Calculations on atomic I adsorbed on Rh(111) precovered with 3.0 PF3 per nm² (1.01 nm² cell) with r2SCAN+rVV10//rev-vdW-DF2 (remark: the same calculation in rev-vdW-DF2 missed its lab check on clean surfaces; the slab's lower magnetic state isn't used) yield an adsorption energy (negative values indicate binding) of -3.61 eV and a change in adsorption energy relative to the clean surface (positive = weaker binding) of 0.01 eV. With RPBE//rev-vdW-DF2, we obtain for Al(CH3)3* on Al-terminated Al3Ta(110) precovered by N(CH3)2* at 3.6 nm⁻² (1.4 nm² surface supercell) (remark: the same calculation in rev-vdW-DF2 missed its lab check on clean surfaces; it may split as it lands) an adsorption energy (negative values indicate binding) of 0.27 eV. Calculations on HCHO on Al-terminated ZrAl3(110) with the ZrAl₃-type (D0₂₃) structure with rev-vdW-DF2 (remark: this method missed its lab check) yield an adsorption energy (negative values indicate binding) of -1.85 eV and a formation energy referenced to gas-phase CH4, H2O and H2 of 0.49 eV. Calculations on atomic N on m-ZrO2(001) with 7.5 bridging OH per nm² (hydroxylated surface) (areal density of adsorbates: 0.93 nm⁻²) with r2SCAN+rVV10 (remark: not checked against measurements; a bond of the surface opens) yield an E_ads (negative for stable adsorption) of -1.64 eV and an adsorption energy referenced to half a gas-phase N2 molecule of 3.16 eV. Calculations on PtCl2(CO)2 adsorbed on Si-terminated PtSi(011) (axes b < a < c) precovered with 3.8 N(CH3)2 per nm² (1.58 nm² cell) with r2SCAN+rVV10//rev-vdW-DF2 (remark: the same calculation in rev-vdW-DF2 missed its lab check on clean surfaces; an adsorbed state may be short-lived; it may split as it lands) yield an adsorption energy (negative values indicate binding) of -1.33 eV. Calculations on BCl3 on fluorinated α-Al2O3(0001) with 5.1 nm⁻² terminal F and 5.1 nm⁻² bridging F (intact molecule, surface coverage 0.73 nm^-2) with RPBE-D3//r2SCAN+rVV10 (remark: not checked against measurements; at best metastable, as a reacted form is lower in r2SCAN+rVV10) yield an E_ads (negative for stable adsorption) of -0.17 eV. Calculations on ZrCl4/GaN(0001), H on 3/4 of the outermost Ga atoms (intact molecule, surface coverage 0.95 nm^-2) with RPBE-D3//r2SCAN+rVV10 (remark: not checked against measurements; the slab has an unscreened polarization field; a bond of the surface opens) yield an E_ads (negative for stable adsorption) of -1.84 eV. With rev-vdW-DF2, we obtain for HCOOH* on O-precovered Ru(0001), 9.8 O nm⁻² (1.02 nm² surface supercell) (remark: this method missed its lab check on clean surfaces) an adsorption energy (negative values indicate binding) of -0.92 eV and a change in adsorption energy relative to the clean surface (positive = weaker binding) of -0.08 eV. With r2SCAN+rVV10, we obtain for hexafluorobutadiene adsorbed on bare θ-TaN(0001), ending in Ta (intact molecule, surface coverage 1.12 nm^-2) (remark: this method missed its lab check; the surface is metastable, as it has a lower form; at best metastable, as a reacted form is lower in r2SCAN+rVV10) an E_ads (negative for stable adsorption) of -0.31 eV. Calculations on SiClI3 adsorbed on the Co/Si-terminated CoSi2(110) surface with optB88-vdW//rev-vdW-DF2 (remark: the same calculation in rev-vdW-DF2 missed its lab check) yield an adsorption energy (negative values indicate binding) of -1.20 eV and a formation energy relative to HCl(g), SiH4(g), HI(g) and H2(g) of -4.03 eV. With RPBE//rev-vdW-DF2, we obtain for N2H4 adsorbed on Ir(111) precovered with 1.9 hfac per nm² (1.61 nm² cell, hfac: hexafluoroacetylacetonate) (remark: the same calculation in rev-vdW-DF2 missed its lab check on clean surfaces) an adsorption energy (negative values indicate binding) of -0.82 eV. With r2SCAN+rVV10//rev-vdW-DF2, we obtain for adsorbed SiHCl3 on NiSi(111) (mixed Ni/Si termination, PF3 precoverage 2.6 nm⁻²) (1.16 nm² surface supercell) (remark: the same calculation in rev-vdW-DF2 missed its lab check on clean surfaces) an adsorption energy (negative values indicate binding) of -0.40 eV and a change in adsorption energy relative to the clean surface (positive = weaker binding) of 0.03 eV. Calculations on AlH3 adsorbed on the Al/Ru-terminated RuAl(110) surface with r2SCAN+rVV10//rev-vdW-DF2 (remark: the same calculation in rev-vdW-DF2 missed its lab check; the slab's lower magnetic state isn't used) yield an adsorption energy (negative values indicate binding) of -4.38 eV and a ΔEf vs. Al(s) and H2(g) of -2.83 eV. With RPBE-D3//r2SCAN+rVV10, we obtain for PH3 adsorbed on GaAs(110) with one OH on each top Ga and one H on each top As (intact molecule, surface coverage 0.74 nm^-2) (remark: not checked against measurements; the surface is metastable, as it has a lower form) an E_ads (negative for stable adsorption) of -0.28 eV. Calculations on MoBr4_ad on the Si-terminated (112) facet of tetragonal MoSi2 in the presence of 16.9 preadsorbed silicon atoms per nm² (1.24 nm² surface supercell) with optB88-vdW//rev-vdW-DF2 (remark: the same calculation in rev-vdW-DF2 missed its lab check on clean surfaces; the surface itself rearranges; the layer rearranges into a lower form than its reference; an adsorbed state may be short-lived; the layer has a lower arrangement that the search missed) yield an adsorption energy (negative values indicate binding) of -3.12 eV. With rev-vdW-DF2, we obtain for Ni(CO)4* on Si-terminated NiSi2(111) precovered by CH3* at 5.2 nm⁻² (1.15 nm² surface supercell) (remark: this method missed its lab check on clean surfaces) an adsorption energy (negative values indicate binding) of -0.36 eV and a change in adsorption energy relative to the clean surface (positive = weaker binding) of 0.01 eV.